| formula | symmetry | system | method | remark | result |
|---|---|---|---|---|---|
| hexagonal Mg | No. 194 | (0001) ESF | DFT (r2SCAN) | not checked against measurements | planar fault energy 79.4 mJ/m²; unrelaxed fault energy 79.5 mJ/m² |
| BN | F-43m | antiphase boundary on (110), after sliding sideways from the ideal structure, with 2×10²⁰ free holes per cm³ | HSE06 on r2SCAN geometries | not checked against measurements; the cell has little or no gap | planar fault energy 5997 mJ/m² |
| I2 stacking fault on (0001) in a random wurtzite Al0.667Sc0.333N alloy | - | no solute enrichment or depletion | DFT (r2SCAN) | this method missed its lab check; a relaxation didn't converge | areal fault energy 503 mJ/m² |
| GaP | F-43m | coherent twin boundary on (111), a rotation twin, under 3% tensile strain along the plane's normal, counting the work against that constant stress | DFT (r2SCAN) | not checked against measurements | planar fault energy 14.2 mJ/m² |
| hexagonal gallium nitride GaN | No. 186 | T2 (I3) stacking fault on (0001) | PBEsol on r2SCAN geometries | not checked against measurements | planar fault energy 40.7 mJ/m² |
| (111)-plane intrinsic stacking fault in a random In0.25Al0.75P solid solution with the zinc blende structure | - | no solute enrichment or depletion | HSE06 on r2SCAN geometries | the same calculation in r2SCAN missed its lab check | areal fault energy 17.4 mJ/m² |
| hexagonal gallium arsenide GaAs | No. 186 | (0001) lamella of four cubic-stacked layers, two-interface total | HSE06 on r2SCAN geometries | not checked against measurements | planar fault energy -93.9 mJ/m² |
| hexagonal indium nitride InN | No. 186 | T2 (I3) stacking fault on (0001) | HSE06 on r2SCAN geometries | not checked against measurements | planar fault energy 101 mJ/m² |